First-principles data

Q: What does DFT-r2SCAN give for Al on Ge's site next to Si on Ge's site in alpha-quartz GeO2 (P3121) (charge -1, C1 symmetry, local vibrational mode: the 2nd highest of 11, mostly of atoms other than the defect's Si and Al) (remark: its lab check passed, but had no case like this; may lie within the host's longitudinal optical band)?
A: The mode frequency (harmonic) is 1010 1/cm and the harmonic frequency with the defect's ²⁸Si replaced by ³⁰Si is 1008 1/cm.

Q: What does r²SCAN+rVV10 give for the band of the Hf-O stretch of OH bonded to Hf (one mode per cell) at the reacting site before the step O-H* + Si2Cl6 → O-Si(SiCl3)Cl2* + HCl (SiCl3 = trichlorosilyl) on hydroxylated m-HfO<sub>2</sub>(-111) surface (OH coverage: 2.3 nm⁻² terminal, 2.3 nm⁻² bridging) (1.3 nm² cell) (remark: such values missed their lab check in r2SCAN+rVV10; less sure, as it couples to atoms that were held)?
A: The harmonic normal-mode frequency is 540 1/cm.

Task: estimate the rev-vdW-DF2 result for the band of the symmetric C-H stretch of CH3 bonded to N (4 modes per cell) at the reacting site after the step O-Mo(NMe2)3* → O-MoH(NMe2)2* + MeN=CH2 (earlier: Mo(NMe2)4 binds at O-H and loses NMe2 as HNMe2) on α-cristobalite SiO<sub>2</sub>(101) surface with 4.9 single silanol groups per nm² (1.6 nm² cell) (remark: such values missed their lab check in r2SCAN+rVV10; the product may have lower forms).
Answer: intensity-weighted mean harmonic frequency 2893 1/cm

Task: estimate the DFT-PBEsol result for the band of the Si-O stretch of O bonded to Hf and Si (mixed with the Hf-O stretch of O bonded to Hf and Si; one mode per cell) at the reacting site after the step O-H* + HfCl4 → O-HfCl3* + HCl on β-Si3N4(0001) with 6.0 OH and 6.0 NH per nm² (1.5 nm² cell) (remark: such values missed their lab check in r2SCAN+rVV10; the product may have lower forms).
Answer: harmonic normal-mode frequency 988 1/cm

Q: What does DFT-r2SCAN give for Na on Ca's site next to interstitial H in CaF2 (Fm-3m) (charge 0, C2v symmetry, local vibrational mode: the highest of 4, an asymmetric F-H-F stretch)?
A: The mode frequency (harmonic) is 1595 1/cm and the ω<sub>harm</sub> (defect H → D) is 1151 1/cm.

Q: What does HSE06 at r²SCAN's lattice give for P on Si's site next to a vacancy of Si in 3C-SiC (F-43m) (3C polytype, charge -1, Cs symmetry, local vibrational mode: the highest of 3, mainly a stretch of C-P) (remark: may lie within the host's longitudinal optical band)?
A: The mode frequency (harmonic) is 1003 1/cm.

Q: What does rev-vdW-DF2 give for the band of the twist of SiH2 bonded to Cl and Ge (one mode per cell) at the reacting site after the step SiH2Cl2(g) → SiH2Cl* + Cl* (at two bonded surface atoms (bare Si and bare Ge)) on otherwise H-terminated Si(110) (1.3 nm² cell) (remark: the product may have lower forms)?
A: The harmonic normal-mode frequency is 679 1/cm.

Task: estimate the DFT-PBEsol result for the band of the antisymmetric deformation of CH3 bonded to Si (mixed with the antisymmetric deformation of CH3 bonded to Ru and Si; 2 modes per cell) at the reacting site after the step SiHMe3 → SiMe3* + H* on uncovered (0001) face of ruthenium (1.0 nm² cell) (remark: such values missed their lab check in r2SCAN+rVV10; the product may have lower forms).
Answer: intensity-weighted mean harmonic frequency 1375 1/cm

Task: estimate the rev-vdW-DF2 result for the band of the Ti-Cl stretch of Cl bonded to Ti (mixed with the Ti-Cl stretch of Cl bonded to Ga and Ti; Zn-O stretch of OH bonded to two Zn; the lower in wavenumber of 2 such; one mode per cell) at the reacting site after the step O-H* + TiCl4 → O-TiCl3* + HCl on amorphous InGaZnO<sub>4</sub> with 6.9 OH/nm² (1.2 nm² cell) (remark: such values missed their lab check in r2SCAN+rVV10; one small patch, and a learned potential made the glass; the product may have lower forms; less sure, as it couples to atoms that were held).
Answer: harmonic normal-mode frequency 372 1/cm

Q: What does DFT-PBEsol give for the band of the C-C stretch of CH bonded to two C and Ir (mixed with the skeletal bend at Ir bonded to two C and 9 Ir; the 3rd highest in wavenumber of 3 such; one mode per cell) at the reacting site after the step RuCp2 → Ru(C5H5)* + C5H5* on uncovered (111) face of iridium (1.0 nm² cell) (remark: such values missed their lab check in r2SCAN+rVV10; the product may have lower forms)?
A: The harmonic normal-mode frequency is 969 1/cm.

Task: estimate the DFT-PBEsol result for the band of the bend of CH bonded to two C and Co (mixed with the C-C stretch of CH bonded to two C and Co; the 4th highest in wavenumber of 6 such; 2 modes per cell) at the reacting site after the step CoCp(CO)2 → Co(C5H5)(CO)* + CO* on uncovered (110) face of molybdenum (1.1 nm² cell) (remark: such values missed their lab check in r2SCAN+rVV10; the product may have lower forms).
Answer: intensity-weighted mean harmonic frequency 965 1/cm

Q: What does PBEsol at r²SCAN's lattice give for a nearest-neighbor Y<sub>Zr</sub>–C<sub>O</sub> pair in HfZrO<sub>4</sub> (#7) (polar orthorhombic phase, Hf and Zr in alternate (001) planes, charge +2, at a 4-fold site of O, C1 symmetry, local vibrational mode: the 2nd highest of 2, an asymmetric O-C-O stretch) (remark: its lab check passed, but had no case like this)?
A: The mode frequency (harmonic) is 1011 1/cm.

Task: estimate the r²SCAN+rVV10 result for a gain peak (mostly the antisymmetric C-H stretch of CH3 bonded to N; the higher in wavenumber of 2 such) in the infrared difference spectrum (after less before, reacting groups only, field normal to the surface, 20 cm-1 line width) of the step Hf(NMe2)4 → Hf(NMe2)3* + NMe2* on clean germanium (100) surface with p(2×2) dimer buckling (1.3 nm² cell) (remark: the product may have lower forms).
Answer: harmonic normal-mode frequency 3043 1/cm

Task: estimate the r²SCAN+rVV10 result for a gain peak (mostly the bend of NH bonded to C and two W; the higher in wavenumber of 2 such) in the infrared difference spectrum (after less before, reacting groups only, field normal to the surface, 20 cm-1 line width) of the step aniline → NHPh* + H* (aniline dissociates at a bond to H) on uncovered (110) face of tungsten (1.1 nm² cell) (remark: such values missed their lab check in r2SCAN+rVV10; the product may have lower forms).
Answer: harmonic normal-mode frequency 1222 1/cm

Q: What does DFT-r2SCAN give for a nearest-neighbor In<sub>Ga</sub>–B<sub>Ga</sub> pair in alpha-GaN (charge +1, C1 symmetry, local vibrational mode: the 9th highest of 9, in a phonon gap) (remark: its lab check passed, but had no case like this)?
A: The mode frequency (harmonic) is 412 1/cm and the harmonic wavenumber ν̃ after ¹¹B → ¹⁰B isotope substitution of the defect boron atom is 416 1/cm.

Task: estimate the DFT-r2SCAN result for a nearest-neighbor Cu<sub>Zn</sub>–Al<sub>Zn</sub> pair in B4 ZnO (charge +1, Cs symmetry, local vibrational mode: the 3rd highest of 7, mainly a stretch of O-Al) (remark: its lab check passed, but had no case like this).
Answer: mode frequency (harmonic) 688 1/cm and ω<sub>harm</sub> (¹⁶O→¹⁸O, one O at 1.80 Å from defect Al) 680 1/cm